First-principles data

Si3N4(0001) (β phase, NH2: 6.0 nm⁻², NH: 6.0 nm⁻²), C atom (in C4H14N3Zr; bonded to 3 H and N; one of 4 alike) of the adsorbed product of the step N-Zr(NMe2)3* + NH3 → N-Zr(NH2)(NMe2)2* + HNMe2 (earlier: Zr(NMe2)4 binds at N-H and loses NMe2 as HNMe2), coverage 0.67 per nm²
functional: r²SCAN ΔSCF on r²SCAN+rVV10 geometries
remark: not checked against measurements; the product may have lower forms
core-level C 1s binding-energy shift (relative to C bonded to 3 H and N in gaseous Zr(NMe2)4, a mean over 8 such atoms): -1.68 eV
initial-state part of the C 1s shift (relative to C bonded to 3 H and N in gaseous Zr(NMe2)4, a mean over 8 such atoms): -0.79 eV
final-state (screening) part of the C 1s shift (relative to C bonded to 3 H and N in gaseous Zr(NMe2)4, a mean over 8 such atoms): -0.89 eV

clean Ir(111) single-crystal surface, ordered monolayer of the carboxylic acid C13H26O2 (R-COOH → RCOO* + ½ H2, R = dodecyl), 5.24 molecules per nm², 1 per cell
functional: rev-vdW-DF2
remark: this kind of calculation missed its lab check; such changes were mostly too negative
change in work function on coating: -2.38 eV

amorphous InGaZnO_x (In/Ga/Zn molar ratio 4/1/1), O atom (bonded to 4 In; 2.75 Å from the defect) at an O vacancy holding two H (charge +2; as one H on metal and a hydroxyl; the missing O was bonded to 3 In and 1 Zn; nearest metals In at 2.1 Å, In at 2.3 Å, Zn at 2.3 Å, In at 2.6 Å and Ga at 3.3 Å)
functional: LAK on r²SCAN geometries
remark: such values missed their lab check; a learned potential made the glass
quadrupole coupling C_Q of ¹⁷O: 2.20 MHz

initially bare α-Al2O3(0001), then modified (added HF: 0.7 per nm²), recoil ejection of F from the surface, kick along the outward normal to the F atom, which has 1 F-Al bond to the surface and is outermost, 1.37 nm² cell at 0 K
functional: r2SCAN
length of its F-Al bond to the surface (before the kick): 1.66 Å
Bader charge of the kicked F (before the kick): -0.86 e
mean Bader charge of the Al bonded to it (before the kick): 2.49 e

the reaction Ti(CH3NCH2)* → Ti* + CH3NCH2* on Si/Ti-terminated C54-TiSi2(131) (axes a < b < c)
functional: harmonic transition-state theory on r²SCAN+rVV10//rev-vdW-DF2
remark: the same calculation in rev-vdW-DF2 missed its lab check on barriers; no saddle was found on the path
log10 of the forward rate constant in s⁻¹ (200 °C): 5.6
log10 of the forward rate constant in s⁻¹ (300 °C): 7.0
log10 of the forward rate constant in s⁻¹ (400 °C): 8.0
log10 of the backward rate constant in s⁻¹ (300 °C, per site at unit coverages): 11.2

Mo(110)-(2×1)-O with O in threefold hollows at half-monolayer coverage, band of the antisymmetric N-H stretch of weakly hydrogen-bonded NH2 bonded to two Mo (one mode per cell) at the reacting site after the step NH3 → NH2* + H* (NH3 dissociates at a bond to H), 1.1 nm² cell
functional: rev-vdW-DF2
remark: the product may have lower forms
mean length of the stretching bonds: 1.029 Å

aqueous cleavage of the Sn-O bond of Sn(CH3)(OH)2-OSn(OH)2CH3 (a cluster model of a tin-oxo resist) by Cl⁻, 3 further explicit waters, etchant at 1 mol/L, a path on which the metal first binds the new group
functional: LC-ωPBE-D3(BJ)/SMD//B3LYP-D4
remark: this method missed its lab check; the change with temperature is unreliable; the metal has fewer neighbors than in many solids, so may react far more easily than its film; the metal may hold too few waters; ωB97M-V's barriers on metals are below measured ones; forms with a further bridge, which can be much lower, were left out
log10 of the Eyring rate per bond in s⁻¹ (80 °C, 1 mol/L of etchant): 9.1

hexagonal Ti3SiC2 (titanium carbosilicide) (space group P6_3/mmc, hexagonal), vacancy-mediated migration of rhenium, on Si's site, paired with a vacancy of Si
functional: PBEsol on r²SCAN geometries
remark: the same calculation in r2SCAN missed its lab check; diffusion in real samples may be far faster
activation energy of diffusion with equilibrium vacancies (against bulk Si): 3.27 eV

amorphous InGaZnO_x (In/Ga/Zn molar ratio 1/1/4), Ga atom (bonded to 4 O; to 5 O without the defect; 2.32 Å from the defect) at an O vacancy (charge +2; the missing O was bonded to 1 In, 1 Ga and 2 Zn; nearest metals Zn at 2.1 Å, Zn at 2.3 Å, Ga at 2.3 Å, In at 2.6 Å and Ga at 2.9 Å)
functional: HSE06 on r²SCAN geometries
remark: such values missed their lab check; a learned potential made the glass
quadrupole coupling C_Q of ⁷¹Ga: -13.9 MHz

α-In2Se3-type monolayer of GaInSe2Te with Se-Ga-Te-In-Se stacking from the bottom, the polar form is the one with its fourfold metal below, in the reversed form with its fourfold metal above, on the polar form's lattice
functional: PBEsol
remark: not checked against measurements; the gap closes away from the polar form, so it's sensitive to the k-mesh
energy relative to the polar form: 208.80 meV per 5-atom cell

CHOH(a) → COH(a) + H(a) on HfN(100)-Hf/N
functional: rev-vdW-DF2
remark: this method missed its lab check
activation barrier from the adsorbed reactant: 1.13 eV

β-Ga2O3 (space group C2/m), Fe on Ga's site, charge -1, spin 2, on the Ga site with 6 O at a mean 2.00 Å, about Cs symmetry, nucleus: Ga with 4 O at 1.81 to 1.87 Å, 3.34 Å from the atom with the most spin, mean of 2 alike
functional: DD-PBE0 on HSE06 geometries
remark: the isotropic part lacks core polarization
isotropic ⁶⁹Ga hyperfine coupling a: 8.74 MHz
axial ⁶⁹Ga hyperfine coupling b (A∥ = a + 2b): 0.60 MHz

the reactant complex of the gas-phase protolysis Hf(N(CH3)2)4 + (CH3)3CNH2 → Hf((CH3)3CNH)(N(CH3)2)3 + HN(CH3)2, singlet
functional: PW6B95-D3(BJ)//ωB97X-D3(BJ)
remark: not checked against measurements
enthalpy at 298 K relative to the separated reactants: -54.6 kJ/mol

monoclinic HfO2 (space group P21/c), S on O's site next to W on Hf's site, charge 0, spin 1, on the O site with 3 Hf at a mean 2.08 Å, about C1 symmetry, nucleus: Hf with 7 O at 2.04 to 2.23 Å, 3.49 Å from the atom with the most spin
functional: DD-PBE0 on HSE06 geometries
net spin on the atom (in its Voronoi cell): 0.003 electrons

V_As near the Al2O3/InAs(001) interface (In-terminated InAs), 5.1 Å into the InAs from interface 1, the upper cation-terminated (001) face of InAs against Al2O3, at a site bonded to 4 In
functional: HSE06
remark: one site in one model
net spin moment (charge state +1): 0.00 μB
shortest distance across the vacancy, In-In (charge state +1): 3.18 Å

zinc-blende aluminum monophosphide, Ru_Al center, charge +1
functional: r2SCAN
displacement of Ru from the lattice site: 0.01 Å